{"formula": "Hf(NH3)F3* → Hf(NH3)F2* + F* on Hf/N-terminated HfN(100)", "xc": "RPBE//rev-vdW-DF2", "reaction barrier measured from the adsorbed reactant [eV]": 0.72}
{"formula": "CHCCH(CH)O(ads) → CHCHO(ads) + CHC(ads) on Ir(100)", "xc": "RPBE//rev-vdW-DF2", "reaction barrier measured from the adsorbed reactant [eV]": 0.57}
{"formula": "wurtzite AlN", "sg": "P63mc", "case": "Mg on Al's site next to interstitial H, charge -1, spin 1/2, about Cs symmetry", "xc": "HSE06", "remark": "this charge is never the stable one", "total spin population on the Al atoms [electrons]": 0.08, "total spin population on the H atoms [electrons]": 0.53, "total spin population on the Mg atoms [electrons]": 0.00, "total spin population on the N atoms [electrons]": 0.40}
{"formula": "amorphous SiO2 with 1.4 free OH per nm²", "case": "reaction Si(dmae)2* + Hdmae(g) → Si(dmae)3* + H* (on O) (dmae = 2-dimethylaminoethoxide) at a top Si atom (originally bonded to 4 O), surface unit cell of 1.45 nm²", "xc": "RPBE//r2SCAN+rVV10", "remark": "not checked against measurements; a state is an ion pair, not a neutral adsorbed molecule; a state may be metastable; another Si also takes a fifth neighbour, which the equation doesn't show; crowded by its periodic images; one patch of a glass that a learned potential made; the site is in a strained three-membered ring; the surface is metastable, as it has a lower form", "reaction energy of the ligand's uptake [eV]": -1.06}
{"formula": "fluorinated m-HfO2(-111) with 18.3 F/nm²", "case": "ligand transfer F* + SiCl(CH3)3 → Cl* + SiF(CH3)3, which hands Cl to a top Hf atom (originally bonded to 5 F and 3 O), surface unit cell of 1.31 nm²", "xc": "r2SCAN+rVV10", "remark": "the starting site has a lower form; the surface is metastable, as it has a lower form", "Bader charge of the reacting Hf atom in the activated complex [e]": 2.79, "Bader charge of the reacting F atom in the activated complex [e]": -0.82, "Bader charge of the reacting Si atom in the activated complex [e]": 2.91, "Bader charge of the reacting Cl atom in the activated complex [e]": -0.64}
{"formula": "near-interfacial V_O in an amorphous Al2O3/SiO2 bilayer, both layers amorphous", "case": "0.5 Å from interface 1 on the amorphous SiO2 side", "xc": "r²SCAN", "remark": "one site in one model; a metastable level in HSE06; the same calculation in HSE06 missed its lab check", "+1/0 CTL referenced to the VBM of amorphous Al2O3 [eV]": 0.70}
{"formula": "amorphous In-Zn-O with In:Zn = 1:1", "case": "H atom (neighbours Zn at 1.61 Å (which has 3 O), Zn at 1.66 Å (2 O); nearest O at 2.77 and 2.81 Å) at an O vacancy holding one H (charge 0; as H on metal; the missing O was bonded to 1 In and 2 Zn; nearest metals Zn at 1.8 Å, Zn at 1.9 Å, In at 2.7 Å, Zn at 3.2 Å and Zn at 3.7 Å)", "xc": "HSE06 on r2SCAN geometries", "remark": "not checked against measurements; a learned potential made the glass; this form is never the stable one in HSE06", "isotropic hyperfine constant A_iso of ¹H [MHz]": 28.1, "principal value of A(¹H) with the smallest magnitude [MHz]": 26.2, "intermediate-magnitude principal value of the ¹H hyperfine tensor [MHz]": 26.5, "¹H A-tensor principal value (largest by absolute value) [MHz]": 31.8}
{"formula": "cubic Cu (copper)", "sg": "Fm-3m", "case": "W_Cu–W_Cu defect pair, supercell of 108 sites, pair distance 4.42 Å, ideal sites 4.37 Å apart, 2 shared host neighbours", "xc": "RPBE on rescaled r2SCAN geometries", "remark": "the same calculation in r2SCAN missed its lab check on indium's pairs in Cu and Ag; the interaction reaches far, so further shells and periodic images may matter", "Eb (positive if bound) [eV]": 0.204}
{"formula": "first intermediate (IM1) of the aqueous SiH2(GeH3)-GeH3 + HF reaction (Si–Ge cleavage, SiGe cluster model)", "case": "6 further explicit waters, etchant at 1 mol/L, associative path; at this point: adduct", "xc": "ωB97M-V/SMD//B3LYP-D4", "Wiberg bond index of the Si–Ge bond to the leaving group": 0.81, "net atomic charge of the silicon centre from intrinsic atomic orbitals [e]": 0.55, "net atomic charge of the leaving Ge from IAO population analysis [e]": 0.04, "Si–F Wiberg index for the newly created bond": 0.26}
{"formula": "amorphous indium gallium zinc oxide with an atomic ratio of In:Ga:Zn = 1:4:1", "case": "O atom (bonded to 2 In, 1 Ga and 1 Zn; 2.78 Å from the defect) at an O vacancy (charge +2; the missing O was bonded to 3 In and 1 Ga; nearest metals In at 2.4 Å, In at 2.5 Å, In at 2.5 Å, Ga at 2.5 Å and Ga at 3.2 Å)", "xc": "LAK on r2SCAN geometries", "remark": "such values missed their lab check; a learned potential made the glass; includes a lasting rearrangement of the glass", "NQCC C_Q for ¹⁷O [MHz]": 1.89}
{"formula": "dissociation of adsorbed HCOOH into adsorbed HCOO and H on N(CH3)2-precovered Mo(110) (4.5 N(CH3)2 per nm²)", "case": "1.12 nm² surface supercell", "xc": "rev-vdW-DF2", "remark": "not checked against measurements; the layer rearranges into a higher form than its reference, and a lower one may exist; an adsorbed state may be short-lived", "reaction energy relative to isolated adsorbed species, without coadsorbate interactions [eV]": -1.17}
{"formula": "zinc-blende Si0.5Ge0.5", "case": "Mn_Si defect, an ordered alloy, charge -1, spin 2, about Cs symmetry, nucleus: Ge with 3 Si at 2.37 to 2.39 Å and 1 Mn at 2.52 Å, 2.52 Å from the atom with the most spin", "xc": "HSE06", "remark": "may be spin-contaminated", "site spin magnetisation (Voronoi-cell integration) [electrons]": -0.222, "s contribution to the site's PAW-sphere spin magnetisation [electrons]": -0.021, "l = 1 component of the spin population in the atom's PAW sphere [electrons]": -0.149, "integrated d spin density inside the atomic PAW sphere [electrons]": 0.008}
{"formula": "OH⁻ attack with Si–N bond breaking at the SiF2-NH site of a SiF2NH(SiH2NH)3 ring cluster representing silicon nitride in aqueous medium", "case": "1 M etchant, 3 more waters treated explicitly, associative channel", "xc": "ωB97M-V/C-PCM//B3LYP-D4", "remark": "this method missed its lab check; in ωB97M-V/SMD it lies below a neighboring minimum, so is no barrier from that side", "ΔG‡ of TS2 (2 H transfers) measured from the separated reactants at 25 °C [kJ mol⁻¹]": 21.3, "ΔG(separated reactants → H-transfer TS3) at 25 °C [kJ mol⁻¹]": 0.5}
{"formula": "reactant complex of the gas-phase abstraction Rh(EtCp)(CO)2 + F → Rh(cyclo[C(CHCH3)CHCHCHCH])(CO)2 + HF", "case": "spin doublet", "xc": "ωB97X-D3(BJ)", "scissile C–H bond distance [Å]": 1.10, "MBO of the C–H bond that breaks in the reaction": 0.92, "d(F–H) for the bond formed by the reaction [Å]": 2.62, "F–H Mayer BO (bond made in the reaction)": 0.00}
{"formula": "atomic I adsorbed on Ru/Si-terminated CsCl-type RuSi(110) precovered with 14.4 Si per nm²", "case": "0.97 nm² surface supercell", "xc": "optB88-vdW//rev-vdW-DF2", "remark": "the same calculation in rev-vdW-DF2 missed its lab check on clean surfaces; the surface itself rearranges", "adsorbate binding energy (negative = attractive) [eV]": -2.47, "change in adsorption energy relative to the clean surface (positive = weaker binding) [eV]": 0.20}
{"formula": "slab model of the antipolar orthorhombic Pbca HfO2 (001) surface (free-standing, 6 cation layers)", "case": "indexing cell: 10.0 × 5.2 × 5.0 Å, surfaces: bare, defects per 52 Å² cell: 2 La_Hf and 1 V_O, dopant position: second cation layer", "xc": "r2SCAN+rVV10", "remark": "not checked against measurements; includes a lasting rearrangement of the host", "La dissolution energy from hexagonal-phase La2O3, with monoclinic HfO2 as by-product [eV per La]": 0.207, "ΔE_vac(doped) − ΔE_vac(undoped) with ΔE_vac taken as dopant-side face minus far face [eV]": -0.51}